Relaxed structures from a DFT study of S on As's site at the Al core of the 30° Shockley partial in AlAs (F-43m)

They can include metastable forms and reference structures, such as a clean host or a free molecule. Learned potentials proposed many of the starting structures, and made any amorphous part.

The defect in the dipole's cell (Al288As287S, charge +1), relaxed in r2SCAN:
576
Lattice="21.4726 -19.6914 0.9582 20.3661 19.6914 -0.876 0 0 16.0645" pbc="T T T"
As 12.51 9.428 -0.378
Al 14.852 10.226 -0.252
Al 28.769 10.235 -0.314
As 17.217 6.143 -0.205
As 24.186 6.131 -0.177
Al 26.499 6.944 -0.233
Al 19.542 6.952 -0.173
As 19.514 9.41 -0.185
As 26.466 9.4 -0.235
Al 21.836 10.223 -0.181
As 14.88 12.691 -0.22
Al 17.215 13.509 -0.15
Al 24.15 13.497 -0.176
Al 17.285 3.688 -0.139
Al 24.255 3.675 -0.121
As 21.835 12.682 -0.144
As 17.274 15.969 -0.06
As 24.169 15.957 -0.098
Al 15.237 0.418 0.038
Al 22.065 0.401 0.027
Al 19.61 16.807 -0.04
As 12.993 -0.459 0.126
Al 26.923 -2.861 0.218
Al 13.015 -2.924 0.281
As 29.34 -6.956 0.388
As 31.703 -3.604 0.353
Al 10.744 -6.309 0.466
Al 31.664 -6.09 0.487
As 10.778 -3.897 0.471
As 8.401 -7.014 0.594
Al 6.102 -2.901 0.712
Al 34.054 -2.811 0.843
As 6.15 -0.427 0.851
Al 3.911 0.444 0.958
As 41.278 -0.422 1.064
Al 38.98 0.414 1.129
As 34.21 -0.373 1.228
As 4.236 2.887 1.208
Al 6.596 3.686 1.274
As 6.653 6.147 1.375
Al 34.547 3.751 1.475
As 34.587 6.199 1.511
As 32.239 3.023 1.633
Al 8.998 6.933 1.556
Al 11.344 10.264 1.612
As 11.439 2.821 1.665
As 13.704 6.144 1.708
Al 29.955 7.008 1.655
As 29.939 9.453 1.675
As 9.597 -0.614 1.757
Al 13.762 3.683 1.783
Al 27.728 3.672 1.818
As 20.707 6.134 1.843
As 27.666 6.134 1.764
Al 23.025 6.947 1.831
Al 16.038 6.955 1.791
As 16.022 9.416 1.769
As 22.993 9.405 1.823
Al 18.351 10.229 1.822
Al 25.308 10.216 1.782
As 25.299 12.673 1.816
As 30.085 -0.431 1.913
As 18.457 2.863 1.891
As 25.423 2.855 1.888
Al 20.775 3.677 1.902
As 18.365 12.69 1.86
Al 20.689 13.509 1.875
Al 23.059 16.803 1.937
As 23.258 -0.423 2.033
Al 25.563 0.401 1.998
As 20.738 15.97 1.962
As 16.304 -0.412 2.102
Al 11.786 0.405 2.054
Al 18.607 0.41 2.053
As 18.76 -16.816 2.208
Al 21.076 -15.986 2.17
As 21.143 -13.526 2.247
As 21.086 -3.691 2.177
Al 16.438 -2.87 2.21
Al 23.403 -2.875 2.177
Al 16.529 -12.688 2.307
Al 23.466 -12.708 2.256
As 16.532 -10.233 2.332
As 23.49 -10.247 2.283
Al 18.845 -9.42 2.286
Al 25.816 -9.434 2.328
As 18.823 -6.963 2.268
As 25.81 -6.972 2.297
Al 21.139 -6.148 2.25
As 14.14 -3.705 2.309
As 28.101 -3.693 2.268
Al 30.416 -2.827 2.296
Al 32.213 0.674 2.302
Al 14.181 -6.165 2.351
Al 28.135 -6.151 2.371
Al 9.563 -3.016 2.398
As 30.495 -10.278 2.471
Al 11.894 -9.451 2.465
As 11.88 -7.003 2.497
As 32.84 -6.945 2.518
Al 7.24 -6.206 2.614
Al 35.185 -6.159 2.733
As 7.253 -3.755 2.67
Al 7.5 0.415 2.738
As 35.242 -3.699 2.822
Al 37.598 -2.882 2.915
As 2.842 -0.423 2.975
Al 0.552 0.42 3.033
As 37.82 -0.429 3.115
Al 35.523 0.379 3.216
As 7.818 2.825 3.267
As 35.666 2.859 3.443
Al 33.434 6.998 3.539
Al 10.187 3.592 3.607
As 10.181 6.077 3.592
As 12.511 9.42 3.643
Al 31.145 3.828 3.673
As 31.104 6.259 3.66
Al 12.509 6.942 3.695
Al 28.78 10.245 3.698
As 14.941 2.862 3.832
As 28.891 2.858 3.82
As 17.21 6.135 3.813
As 24.193 6.134 3.835
Al 19.538 6.949 3.845
Al 26.505 6.953 3.777
As 19.514 9.41 3.831
As 26.473 9.41 3.778
Al 14.847 10.234 3.766
Al 21.837 10.226 3.835
As 14.867 12.701 3.795
Al 24.164 13.508 3.84
As 21.949 2.857 3.917
Al 17.275 3.677 3.881
Al 24.257 3.677 3.889
As 21.845 12.688 3.872
Al 17.203 13.512 3.87
As 24.215 15.974 3.917
As 26.69 -0.422 4.042
Al 22.094 0.403 4.031
Al 28.991 0.384 3.957
As 17.256 15.971 3.966
Al 19.59 16.805 3.982
As 19.796 -0.419 4.052
Al 15.082 0.412 4.077
As 22.222 -16.81 4.172
Al 17.603 -15.991 4.23
Al 24.553 -15.983 4.182
As 17.61 -3.695 4.213
As 24.576 -3.698 4.21
Al 19.917 -2.873 4.177
Al 26.894 -2.866 4.24
As 12.746 -0.426 4.191
As 17.669 -13.528 4.3
As 24.626 -13.523 4.267
Al 19.984 -12.705 4.263
Al 26.959 -12.71 4.331
As 20.001 -10.244 4.292
As 26.994 -10.244 4.348
Al 22.32 -9.427 4.288
As 15.355 -6.973 4.343
As 22.305 -6.968 4.267
Al 17.663 -6.151 4.278
Al 24.627 -6.155 4.29
Al 12.957 -2.882 4.301
As 13.071 -10.252 4.441
Al 15.376 -9.427 4.352
As 29.344 -6.949 4.399
As 31.708 -3.588 4.377
Al 29.328 -9.428 4.453
Al 10.689 -6.149 4.489
Al 31.67 -6.078 4.49
As 10.645 -3.657 4.502
As 8.394 -6.993 4.608
Al 6.172 -2.899 4.724
Al 34.086 -2.844 4.831
As 6.436 -0.432 4.818
Al 4.095 0.413 4.944
Al 32.286 0.674 4.889
As 41.215 -0.423 5.095
Al 38.923 0.417 5.164
As 4.266 2.87 5.215
As 34.423 -0.439 5.257
Al 6.614 3.676 5.273
As 6.662 6.141 5.378
Al 34.57 3.76 5.475
As 34.595 6.206 5.529
Al 9.003 6.934 5.564
Al 11.343 10.267 5.626
As 11.395 2.792 5.707
As 32.282 3.002 5.652
As 13.691 6.128 5.732
Al 29.949 7.019 5.684
As 29.936 9.461 5.696
Al 13.738 3.66 5.811
Al 27.713 3.687 5.811
As 27.66 6.145 5.78
Al 16.03 6.946 5.807
Al 23.027 6.945 5.844
As 16.017 9.41 5.783
As 22.993 9.402 5.838
Al 18.348 10.225 5.837
Al 25.308 10.211 5.797
As 25.294 12.666 5.836
As 18.463 2.862 5.904
As 25.412 2.86 5.903
Al 20.78 3.676 5.915
As 20.71 6.133 5.856
As 18.364 12.687 5.872
Al 20.689 13.509 5.887
Al 23.061 16.808 5.94
As 30.279 -0.361 5.957
Al 18.622 0.409 6.035
Al 25.526 0.405 6.028
As 20.738 15.97 5.971
As 16.325 -0.419 6.053
As 23.232 -0.424 6.064
As 18.746 -16.814 6.225
Al 21.065 -15.984 6.188
As 21.077 -3.693 6.202
Al 16.439 -2.875 6.208
Al 23.39 -2.876 6.198
As 21.139 -13.523 6.264
Al 16.535 -12.684 6.324
Al 23.461 -12.7 6.273
As 23.491 -10.239 6.299
Al 18.846 -9.419 6.306
Al 25.818 -9.426 6.343
As 18.822 -6.962 6.291
As 25.817 -6.963 6.312
Al 21.137 -6.149 6.27
As 14.142 -3.713 6.285
As 28.12 -3.67 6.28
Al 30.438 -2.787 6.305
Al 11.656 0.391 6.273
As 16.534 -10.23 6.354
Al 11.895 -9.455 6.448
As 11.883 -7.008 6.443
Al 14.185 -6.17 6.351
Al 28.144 -6.136 6.377
As 30.496 -10.278 6.482
As 32.836 -6.942 6.532
Al 7.235 -6.219 6.641
Al 9.536 -3.012 6.634
As 7.23 -3.772 6.724
Al 35.179 -6.156 6.757
As 35.224 -3.694 6.861
Al 37.579 -2.874 6.941
As 2.871 -0.415 6.921
Al 0.573 0.421 7.002
Al 7.367 0.441 6.96
As 37.772 -0.418 7.173
As 9.54 -0.605 7.256
Al 35.478 0.444 7.293
As 7.78 2.862 7.305
As 35.667 2.898 7.471
Al 10.165 3.611 7.638
As 10.173 6.093 7.611
Al 33.428 7.006 7.554
Al 31.121 3.767 7.658
As 31.112 6.215 7.666
Al 12.504 6.952 7.715
As 12.507 9.435 7.665
Al 28.769 10.236 7.718
As 14.965 2.862 7.844
As 28.855 2.886 7.828
As 17.217 6.143 7.827
Al 26.499 6.944 7.799
As 19.515 9.409 7.846
As 26.466 9.401 7.797
Al 14.85 10.23 7.782
As 14.874 12.696 7.808
Al 29.022 0.441 7.896
As 21.945 2.856 7.937
Al 17.286 3.688 7.892
Al 24.255 3.676 7.909
As 24.187 6.131 7.855
Al 19.543 6.951 7.858
Al 21.836 10.222 7.85
As 21.835 12.682 7.887
Al 17.21 13.511 7.884
Al 24.15 13.497 7.856
As 24.17 15.956 7.934
As 26.727 -0.408 8.031
As 17.258 15.972 7.98
Al 19.6 16.808 7.998
As 19.758 -0.416 8.077
Al 15.238 0.418 8.07
Al 22.065 0.401 8.057
As 22.229 -16.811 8.18
Al 24.56 -15.985 8.185
As 17.59 -3.689 8.232
As 24.582 -3.692 8.227
Al 19.9 -2.87 8.196
Al 26.896 -2.854 8.238
As 12.993 -0.459 8.158
Al 17.611 -15.984 8.254
As 17.673 -13.522 8.319
As 24.629 -13.525 8.274
Al 19.987 -12.702 8.282
Al 26.964 -12.72 8.34
As 20.006 -10.242 8.309
Al 22.325 -9.425 8.305
As 22.312 -6.965 8.284
Al 24.633 -6.151 8.304
Al 17.651 -6.147 8.296
Al 13.015 -2.923 8.313
As 26.994 -10.251 8.361
Al 15.365 -9.423 8.37
As 15.339 -6.965 8.362
As 29.337 -6.955 8.411
As 31.703 -3.607 8.412
As 13.05 -10.23 8.458
Al 29.326 -9.435 8.465
Al 10.744 -6.309 8.497
Al 31.661 -6.094 8.502
As 10.779 -3.896 8.503
As 8.401 -7.014 8.626
Al 6.102 -2.901 8.744
Al 34.053 -2.803 8.854
As 6.15 -0.427 8.884
Al 3.911 0.445 8.991
As 41.279 -0.422 9.099
As 34.218 -0.368 9.247
Al 38.982 0.414 9.16
As 4.237 2.889 9.241
Al 6.597 3.688 9.306
As 6.654 6.151 9.407
Al 34.549 3.753 9.507
As 34.587 6.2 9.544
Al 9 6.936 9.588
As 11.44 2.821 9.697
As 32.237 3.032 9.66
As 13.706 6.144 9.741
Al 29.955 7.009 9.688
As 29.939 9.454 9.708
Al 11.339 10.275 9.654
As 9.597 -0.614 9.789
Al 13.763 3.682 9.816
As 27.664 6.142 9.801
Al 16.04 6.954 9.822
As 16.024 9.415 9.799
Al 25.309 10.216 9.814
As 25.3 12.673 9.847
As 18.457 2.862 9.923
As 25.419 2.86 9.923
Al 20.775 3.677 9.933
Al 27.722 3.682 9.857
As 20.707 6.133 9.874
Al 23.025 6.947 9.863
As 22.993 9.404 9.854
Al 18.354 10.227 9.853
As 18.366 12.689 9.89
Al 20.691 13.509 9.906
As 30.088 -0.41 9.954
Al 25.554 0.407 10.031
As 20.738 15.969 9.993
Al 23.059 16.804 9.969
As 16.304 -0.413 10.133
As 23.253 -0.421 10.068
Al 11.787 0.405 10.086
Al 18.607 0.41 10.085
As 18.76 -16.816 10.241
Al 21.076 -15.985 10.203
As 21.08 -3.691 10.213
Al 16.438 -2.87 10.242
Al 23.394 -2.873 10.214
Al 30.34 -2.804 10.239
As 21.144 -13.525 10.28
Al 16.529 -12.688 10.34
Al 23.467 -12.707 10.289
As 23.491 -10.246 10.316
Al 18.845 -9.42 10.319
As 18.823 -6.963 10.301
As 25.809 -6.972 10.33
Al 21.138 -6.148 10.283
As 14.14 -3.705 10.341
As 28.073 -3.701 10.311
Al 32.232 0.686 10.32
As 16.532 -10.233 10.365
Al 25.817 -9.434 10.358
Al 14.181 -6.165 10.383
Al 28.135 -6.162 10.392
Al 9.564 -3.016 10.43
As 30.495 -10.271 10.501
Al 11.895 -9.451 10.497
As 11.88 -7.003 10.529
As 32.833 -6.913 10.558
Al 7.241 -6.206 10.645
As 7.254 -3.755 10.701
Al 35.191 -6.166 10.767
Al 7.501 0.415 10.77
As 35.205 -3.702 10.857
Al 37.585 -2.878 10.958
As 2.842 -0.423 11.008
As 37.819 -0.429 11.148
Al 0.553 0.422 11.066
Al 35.52 0.372 11.24
As 7.819 2.827 11.299
As 35.662 2.851 11.478
Al 10.188 3.592 11.639
As 10.181 6.078 11.624
Al 33.434 6.998 11.572
Al 31.145 3.83 11.705
As 31.103 6.26 11.693
Al 12.51 6.941 11.727
As 12.514 9.422 11.674
Al 28.779 10.245 11.731
As 17.212 6.134 11.844
Al 26.503 6.956 11.813
As 26.472 9.413 11.812
Al 14.853 10.229 11.797
As 14.873 12.697 11.826
As 14.942 2.86 11.864
As 28.891 2.858 11.854
Al 17.275 3.676 11.913
Al 24.253 3.679 11.924
As 24.192 6.136 11.869
Al 19.539 6.948 11.876
As 19.516 9.408 11.862
Al 21.839 10.225 11.867
As 21.847 12.687 11.903
Al 17.21 13.509 11.901
Al 24.165 13.508 11.872
As 24.217 15.973 11.947
Al 28.98 0.386 11.995
As 21.947 2.859 11.95
As 17.257 15.969 11.997
Al 19.592 16.806 12.012
As 19.794 -0.419 12.085
As 26.683 -0.419 12.076
Al 15.082 0.411 12.108
Al 22.09 0.405 12.066
As 22.224 -16.808 12.205
Al 24.555 -15.979 12.214
As 17.608 -3.695 12.246
As 24.573 -3.698 12.247
Al 19.913 -2.873 12.212
As 12.746 -0.427 12.223
Al 17.601 -15.995 12.263
As 17.668 -13.53 12.333
As 24.631 -13.518 12.3
Al 19.983 -12.706 12.295
As 20.001 -10.244 12.324
Al 22.321 -9.428 12.32
As 22.306 -6.968 12.3
Al 17.662 -6.151 12.311
Al 24.628 -6.156 12.325
Al 12.957 -2.882 12.334
Al 26.884 -2.858 12.288
Al 26.964 -12.703 12.364
As 27.002 -10.232 12.381
Al 15.376 -9.427 12.385
As 15.354 -6.974 12.375
As 29.349 -6.923 12.436
As 13.07 -10.252 12.474
Al 29.34 -9.421 12.487
Al 10.689 -6.148 12.522
Al 31.676 -6.09 12.542
As 10.645 -3.657 12.534
S 31.712 -3.63 12.469
As 8.394 -6.993 12.641
Al 6.174 -2.899 12.755
As 6.436 -0.432 12.849
Al 34.129 -2.855 12.892
Al 32.284 0.686 12.905
Al 4.096 0.414 12.977
As 41.213 -0.422 13.127
Al 38.92 0.418 13.199
As 4.267 2.872 13.247
As 34.406 -0.455 13.285
Al 6.614 3.677 13.305
As 6.664 6.143 13.411
Al 34.571 3.758 13.509
As 34.594 6.204 13.562
Al 9.004 6.934 13.596
As 11.395 2.791 13.738
As 32.281 3.003 13.686
Al 29.949 7.018 13.718
As 29.936 9.46 13.728
Al 11.343 10.266 13.653
Al 13.739 3.657 13.842
Al 27.714 3.684 13.847
As 13.694 6.124 13.761
As 27.66 6.143 13.814
Al 16.031 6.944 13.838
As 16.02 9.407 13.814
Al 25.307 10.212 13.831
As 18.462 2.862 13.937
As 25.412 2.86 13.936
Al 20.779 3.677 13.949
As 20.709 6.133 13.89
Al 23.026 6.946 13.878
As 22.992 9.402 13.871
Al 18.351 10.223 13.868
As 18.368 12.684 13.903
As 25.294 12.667 13.869
Al 20.693 13.508 13.918
As 30.299 -0.394 13.963
As 20.744 15.969 13.998
Al 23.065 16.809 13.97
As 16.324 -0.42 14.086
As 23.23 -0.424 14.097
Al 18.621 0.409 14.069
Al 25.523 0.406 14.067
Al 21.066 -15.983 14.22
As 21.077 -3.693 14.236
Al 16.438 -2.876 14.242
Al 23.39 -2.876 14.237
As 18.746 -16.814 14.258
As 21.14 -13.523 14.296
Al 23.462 -12.699 14.306
As 23.493 -10.238 14.331
Al 18.846 -9.42 14.338
As 18.821 -6.962 14.323
As 25.819 -6.961 14.346
Al 21.136 -6.149 14.303
As 14.141 -3.713 14.318
As 28.151 -3.675 14.298
Al 30.473 -2.81 14.345
Al 11.656 0.391 14.305
Al 16.534 -12.686 14.356
As 16.533 -10.231 14.387
Al 25.821 -9.426 14.379
Al 14.185 -6.171 14.383
Al 28.144 -6.14 14.427
As 30.497 -10.274 14.517
Al 11.894 -9.455 14.48
As 11.883 -7.008 14.476
As 32.84 -6.928 14.57
Al 7.235 -6.218 14.674
Al 9.536 -3.012 14.667
Al 35.195 -6.169 14.793
As 7.23 -3.771 14.756
As 35.228 -3.709 14.911
Al 37.591 -2.873 14.972
As 2.871 -0.415 14.952
Al 0.574 0.421 15.034
Al 7.367 0.44 14.992
As 37.763 -0.418 15.203
As 9.54 -0.605 15.289
Al 35.464 0.431 15.341
As 7.78 2.861 15.336
As 35.663 2.888 15.503
As 10.173 6.091 15.642
Al 33.427 7.005 15.587
Al 10.165 3.61 15.669
Al 31.121 3.761 15.699
As 31.112 6.21 15.698
Al 12.505 6.947 15.741
Al 29.037 0.413 15.933
As 14.965 2.862 15.876
As 28.862 2.864 15.85
As 21.945 2.856 15.97
As 19.758 -0.416 16.11
As 26.732 -0.416 16.056
As 22.229 -16.811 16.211
Al 24.561 -15.985 16.218
Al 19.9 -2.871 16.229
Al 17.608 -15.987 16.287
As 24.629 -13.525 16.306
Al 19.985 -12.703 16.314
As 20.006 -10.243 16.34
Al 22.325 -9.425 16.338
As 22.312 -6.965 16.315
Al 17.65 -6.147 16.329
Al 24.634 -6.15 16.34
As 17.59 -3.689 16.264
As 24.599 -3.692 16.251
As 17.671 -13.525 16.351
Al 26.964 -12.721 16.374
As 26.995 -10.252 16.395
Al 15.364 -9.423 16.402
As 15.338 -6.966 16.394
As 13.049 -10.232 16.49
Al 29.327 -9.435 16.504
